DFT results

| Formula | Symmetry | Case | Method | Remark | Result |
|---|---|---|---|---|---|
| Ti–O bond cleavage in Ti(OH)3-OTi(OH)3 (a cluster model of TiO2) by HF2⁻ in aqueous solution | - | 6 extra explicit H2O, [etchant] = 1 M, incoming ligand coordinates to the metal first | r²SCAN-D4/SMD//B3LYP-D4 | this method missed its lab check; the change with temperature is unreliable; a lower path may exist; the metal has fewer neighbors than in many solids, so may react far more easily than its film; the metal may hold too few waters; ωB97M-V's barriers on metals are below measured ones; forms with a further bridge, which can be much lower, were left out | log10 k (Eyring, per bond, k in s⁻¹, 80 °C, 1 M etchant) 7.2 |
| gallium arsenide | - | arsenic-site tellurium adjacent to the gallium vacancy, net spin moment: 1 μB for charge -1, 0 μB for charge -2 | HSE06 + one-dimensional multiphonon theory | from an extrapolated curve; other routes probably dominate; such values missed their lab check badly, and real capture can be far faster | direct nonradiative multiphonon electron capture cross section at room temperature, initial charge state -1 1.8e-20 cm²; direct nonradiative multiphonon electron capture cross section at T = 150 K, initial charge state -1 4.2e-23 cm²; direct nonradiative multiphonon electron capture cross section at T = 450 K, initial charge state -1 2.3e-19 cm²; electron capture coefficient Cn at room temperature by direct multiphonon capture, initial charge state -1 8.4e-13 cm³/s; Ea of the electron capture cross section around 300 K, defect initially in charge state -1 0.19 eV |
| SiHCl2 on tetragonal MoSi2(112), Si-terminated, precovered with C6H6 (1.8 nm⁻²) | - | periodic surface cell of 1.65 square nanometres | r²SCAN+rVV10//rev-vdW-DF2 | the same calculation in rev-vdW-DF2 missed its lab check on clean surfaces; an adsorbed state may be short-lived; the clean surface's cell may differ in width | coverage-induced change in adsorption energy from the clean surface (positive if weaker) 0.07 eV |
| wurtzite ZnO | P63mc | vanadium (V, which isn't a vacancy) on Zn's site, charge +1, spin 1, about C3v symmetry, nucleus: Zn with 4 O at 1.95 to 2.02 Å, 3.27 Å from the atom with the most spin, mean of 6 alike | DD-PBE0 on HSE06 geometries | the isotropic part lacks core polarization | isotropic hyperfine coupling constant of ⁶⁷Zn 2.79 MHz; ⁶⁷Zn anisotropic hyperfine constant b (A∥ = a + 2b) 0.20 MHz |
| single niobium atom on the (110) face of tungsten | - | - | GGA-PBEsol | the same calculation in r2SCAN+rVV10 missed its lab check on barriers | lowest-barrier direction's hop activation energy 0.645 eV |
| V2N | P-31m | Zn migration by the vacancy mechanism, on V's site, paired with a vacancy of V | PBEsol on r²SCAN geometries | not checked against measurements; a structure wasn't relaxed in its final electronic state; activation energies built on it missed their lab check | migration energy in the (001) plane 2.77 eV; upper bound on the 3D migration barrier 2.93 eV; peak energy of the highest impurity–vacancy exchange step, measured from the most strongly bound impurity–vacancy pair 0.59 eV |
| the aqueous equilibrium [Ce(C3H2O4)(H2O)8]⁺ + C3H2O4²⁻ ⇌ [Ce(C3H2O4)2(H2O)4]⁻ + 4 H2O | - | ligand, in any protonation state: malonate | ωB97M-V/SMD//B3LYP-D4 with no outer waters | this method missed its lab check; the method's mean absolute error on like measurements is 9.3 log units | log₁₀ K_bind (25 °C) 12.4; standard reaction free energy ΔG° at 25 °C -70.6 kJ mol⁻¹ |
| magnesium oxide | - | magnesium-site aluminum adjacent to magnesium-site sodium, charge 0, atom: Al with 6 O at 1.94 to 2.01 Å, part of the defect | HSE06 ΔSCF on r²SCAN geometries | such values missed their lab check, which had only other elements | Al 2p core-level binding energy shift relative to substitutional Al on the Mg site in charge state +1 -0.41 eV |
| hydroxylated monoclinic HfO2 (-111) with terminal and bridging OH densities of 2.3 and 2.3 nm⁻² respectively | - | reaction O-H* + SiMeCl3 → O-SiMeCl2* + HCl (first ligand exchange), computational cell spanning 1.31 nm^2 | r²SCAN+rVV10 | not checked against measurements; that state lies past the path's highest saddle | E_ads before reaction (negative = bound) -1.34 eV |
| (110) surface of aluminum, initially bare, with 6.7 fluorine atoms added per square nanometer | - | recoil ejection of AlF from the surface, 8.25 eV center-of-mass recoil of AlF along the outward normal, with its Al atom 1.64 Å below the highest atom and 4 Al-F bonds to the substrate, cell area 0.90 nm², T = 0 K, one trajectory | r²SCAN molecular dynamics | - | greatest atomic displacement in the substrate at the instant the recoiling AlF escapes 0.88 Å |
| beta-Ga2O3 | C2/m | Mo on Ga's site, on the Ga site with 6 O neighbours at a mean 2.00 Å, net spin 0 μB at charge +3 and 1 μB at charge +2, in a metastable form at charge +3 | DD-r²SCAN | - | mass-weighted displacement ΔQ between charge states +3 and +2 2.75 amu^½ Å; largest atomic displacement between the +3 and +2 charge states 0.14 Å |
| Ta_Co substitutional defect at the coincidence interface of CoSi2(111) terminated by Si and two graphene layers | - | one solute atom per 1.10 nm², matched at 3:7 surface cells, rotated by 10.9°, graphene strained by 0.1% and 0.1% | rev-vdW-DF2 | not checked against measurements; an idealized interface, with no sites tried inside the graphene; a lower, rearranged form isn't counted | segregation energy from its most stable form, off the lattice sites beside an empty Co site, in bulk CoSi2 (negative if bound) (most stable site) -0.61 eV |
| β-Si3N4(0001) functionalized with 6.0 NH2 and 6.0 NH per square nanometer | - | reaction N-SiH2(NHtBu)* + H → N-SiH(NHtBu)* + H2 (hydrogen abstraction by a radical; following N-H* + SiH2(NHtBu)2 → N-SiH2(NHtBu)* + tBuNH2; the grafted Si is bonded to one NH of the surface), computational cell spanning 1.50 nm^2 | HSE06-D3(BJ)//r²SCAN+rVV10 with a ωB97M-V cluster correction | not checked against measurements | reaction energy from separated reactants to separated products -0.44 eV; E(adsorbed products before desorption) − E(separated reactants) -0.49 eV; gaseous product desorption energy 0.05 eV |
| O interstitial in 5:1:6 (In:Ga:Zn) amorphous In-Ga-Zn oxide | - | at a site where it rests at charge 0 as a peroxide ion, with O bonded to In at 2.17 Å, Zn at 2.21 Å, In at 2.55 Å, and O bonded to In at 2.13 Å, In at 2.38 Å, In at 2.41 Å | DD-PBE0 | a learned potential made the glass; not checked against measurements, and a related check on crystals missed; a single hole may be bound too weakly; one site in one model; a lower form of another sort isn't counted | transition level ε(1-/2-) measured down from the CBM 1.75 eV; transition level ε(1-/2-) measured from the VBM 1.08 eV |
| stepped Ir(100) surface with a single W adatom at a close-packed step | - | - | transition-state theory on PBEsol with r²SCAN+rVV10's prefactor | the same calculation in r2SCAN+rVV10 missed its lab check on barriers; the adatom is metastable, as it's lower once it enters or rearranges the surface; the prefactor is assumed, and may be tenfold off | kex,down per path (T = 25 °C) 5.9e-09 s⁻¹; kex,down per path (T = 100 °C) 8.2e-05 s⁻¹; kex,down per path (T = 250 °C) 4.3 s⁻¹; kex,down per path (T = 400 °C) 1800 s⁻¹ |
| the aqueous cleavage of the Si-Si bond of SiF3-Si(OH)3 (a cluster model of silicon) by F⁻ | - | 3 further explicit waters, etchant at 1 mol/L, associative path | ωB97M-V/SMD//B3LYP-D4 | this method missed its lab check | free energy of activation ΔG_act (25 °C, max. rise from reactants or any prior minimum) 89.9 kJ mol⁻¹; log10 k (Eyring, per bond, k in s⁻¹, 25 °C, 1 M etchant) -3.0; log_10 of the per-bond second-order Eyring rate constant (M⁻¹ s⁻¹) at 25 °C in the dilute limit 3.5 |